DFT results

Compound	Space group	Case	Functional	Mean transverse strain [%]
rhombohedral IrKS2	R3m	+1.5% strain applied along the [0001] axis	HSE06	-0.240
L10 AuCu	P4/mmm	+1% uniaxial strain along [110]	r2SCAN	-0.417
1T-tantalum(IV) selenide	P-3m1	+1.6% strain applied along the [11-20] axis	r2SCAN+D3(BJ)	-0.314
rhombohedral AlIn3ScN5	R3m	+3% strain applied along the [1-100] axis	HSE06	-0.892
stannite Cu2ZnSiTe4	I-42m	-1.5% uniaxial strain along [110]	r2SCAN	0.420
SnSiGe2	P3m1	+1.5% uniaxial strain along [1-100]	r2SCAN	-0.325
hexagonal sodium yttrium oxide (NaYO2)	P6_3/mmc	+1% strain applied along the [11-20] axis	r2SCAN	-0.192
rhombohedral SnCdPb2Te4	R3m	+2% strain applied along the [0001] axis	r2SCAN	-0.471